Simulation summary

1. freestanding HfO2 membrane with (110) faces and 6 cation layers, derived from the tetragonal P42/nmc polymorph, indexed on a 3.6 × 3.6 × 5.2 Å cell, with 2 × (O replaced by 2 F) on each face per 26 Å² cell: r²SCAN+rVV10 (remark: not checked against measurements; it may have no barrier to the lower form; only metastable) longitudinal surface stress along the 5.04 Å edge of the surface cell (negative if compressive) 0.59 N/m, surface stress τ transverse to the 5.04 Å unit-cell edge (τ > 0 tensile) -1.50 N/m, absolute shear surface stress along the 5.04 Å lattice vector 0.01 N/m